{"compound": "amorphous Ga-Zn mixed oxide with a molar Ga-to-Zn ratio of 1:1", "system": "Ga atom (bonded to 4 O; 3.66 Å from the defect) at interstitial H (charge -1; as a hydroxyl; nearest metals Ga at 2.5 Å, Zn at 2.6 Å, Zn at 2.7 Å, Ga at 2.7 Å and Ga at 3.6 Å)", "method": "HSE06 on r²SCAN geometries", "remark": "such values missed their lab check; a learned potential made the glass; metals trap two of the electrons; includes a lasting rearrangement of the glass", "⁷¹Ga NMR quadrupolar coupling parameter C_Q [MHz]": 27.2}
{"compound": "yttrium and fluorine co-doped monoclinic Hf0.5Zr0.5O2 (P21/c) with cation-site and anion-site dopant fractions of 12.5% and 6.25% respectively", "system": "unstressed, disorder represented by a single Hf14Zr14Y4O60F4 quasirandom cell", "method": "LDA", "⟨ε^S⟩, static relative permittivity": 17.4, "smallest principal component of the clamped static dielectric tensor": 14.8, "middle principal static relative permittivity at fixed strain": 18.2, "highest principal static relative permittivity at constant strain": 19.3}
{"compound": "SrO-terminated tetragonal SrTiO3(001), initially bare, with 5.0 O per nm² each replaced by 2 F", "system": "reaction O(surface) + F2(g) → 2 F(surface) + 1/2 O2(g), 1.21 nm² surface cell", "method": "HSE06//r²SCAN+rVV10", "remark": "not checked against measurements; a rebuilt layer, which a real surface needn't reach", "integral reaction energy at this coverage, averaged from zero coverage [eV]": -5.79}
{"compound": "interfacial In dangling bond backed by two P and one O, with H added, in Al2O3 on In-terminated InP(001)", "system": "0.4 Å below interface 1 on the InP side, top Al2O3/cation-terminated InP(001) interface", "method": "r2SCAN", "remark": "one site in one model; includes a wider rearrangement of the stack; a lower structure may be missing; not checked against measurements", "ΔE(passivation) with H2 molecules as the source or sink of atoms, for εF at midgap in InP (negative values exothermic) [eV]": 0.02}
{"compound": "B at the Si site with added H near the SiO2/Si(001) interface, interface structure 3", "system": "in the silicon, 7.7 Å away from interface 1", "method": "HISS", "remark": "one site in one model; one charge is only metastable; the passivant doesn't stay bonded at the defect; its depth differs with its charge; the same calculation in HSE06 missed its lab check", "Et − Ev (-1/-2), Si [eV]": 1.87}
{"compound": "hydroxylated α-Al2O3(0001) surface with 15.3 bridging OH groups per nm²", "system": "band of the O-H stretch of hydrogen-bonded OH bonded to two Al (the lower in wavenumber of 2 such; one mode per cell) at the reacting site after the step O-SiMe3* + AlMe3 → O-AlMe2* + SiMe4 (earlier: SiMe3(NMe2) binds at O-H and loses NMe2 as HNMe2), cell area 1.4 nm²", "method": "PBEsol", "remark": "not checked against measurements; the product may have lower forms", "per-cell infrared absorption intensity for light polarized normal to the surface [km/mol]": 270}
{"compound": "fourth intermediate in the aqueous cleavage of the Si-N bond of Si(NHSiH3)F2-NHSiH3 (a cluster model of silicon nitride) by H2F3⁻", "system": "3 further explicit waters, etchant at 1 mol/L, associative path; at this point: adduct", "method": "ωB97M-V/SMD//B3LYP-D4", "Si-N Wiberg bond order (bond to the leaving group)": 0.45, "q_IAO(central Si) [e]": 1.95, "q_IAO(leaving N) [e]": -0.95}
{"compound": "SiO2 on Si0.75Ge0.25(110) strained to Si", "system": "Si dangling bond (backed by three Si, a centre of the Pb family) near the interface, 0.7 Å into the Si0.75Ge0.25 from interface 2, total charge -1, reaction: Si-H → H in one of that atom's back bonds", "method": "r2SCAN", "remark": "one path at one site in one model; the end is hardly a minimum; a carrier stays in the bands, so the reacting atoms have another charge; the same calculation in HSE06 missed its lab check", "reverse reaction barrier [eV]": 0.00, "total-energy change from initial to final state [eV]": 1.92}
{"compound": "zinc-blende GaP", "space_group": "F-43m", "system": "Cd on Ga's site next to Mg on Ga's site, charge -1, spin 1/2, about Cs symmetry, nucleus: P with 3 Ga at 2.33 to 2.35 Å and 1 Mg at 2.48 Å, 3.89 Å from the atom with the most spin", "method": "r²SCAN on HSE06 geometries", "spin-up minus spin-down electron count in the atom's Voronoi cell [electrons]": 0.073}
{"compound": "TaF5 on the Al-terminated (110) surface of Al3Ta precovered with 15.1 F/nm²", "system": "surface cell area 1.4 nm²", "method": "RPBE//rev-vdW-DF2", "remark": "the same calculation in rev-vdW-DF2 missed its lab check on clean surfaces; the surface itself rearranges; the layer rearranges into a lower form than its reference; an adsorbed state may be short-lived; the layer has a lower arrangement that the search missed; the search may have missed a lower arrangement of the layer; may include a further rebuilding of the surface; it binds differently on the clean surface", "adsorption energy relative to that on the clean surface (positive = destabilized) [eV]": 1.04}
{"compound": "aminated monoclinic HfO2(001), with 3.8 bridging NH2 and 3.8 bridging OH per nm², then modified (added HCl: 1.9 per nm²)", "system": "recoil ejection of Cl from the surface, single trajectory, Cl bonded to 2 Hf atoms of the slab and 0.96 Å lower than the highest atom, given 6.975 eV of kinetic energy along the outward normal, 1.06 nm² supercell, T = 0 K", "method": "r²SCAN molecular dynamics", "potential energy change ΔV at 65.68 fs along the trajectory [eV]": 2.62, "potential energy change ΔV at 77.68 fs along the trajectory [eV]": 2.97, "potential energy change ΔV at 89.68 fs along the trajectory [eV]": 3.31, "potential energy change ΔV at 101.68 fs along the trajectory [eV]": 3.62}
{"compound": "CO adsorbed on hydroxylated m-ZrO2(001), 7.5 bridging OH nm⁻²", "system": "molecular adsorption, coverage 0.93 nm⁻²", "method": "r²SCAN+rVV10", "Bader charge on the adsorbate (net, positive for electron loss) [e]": 0.00, "VL shift upon adsorption [eV]": -0.23}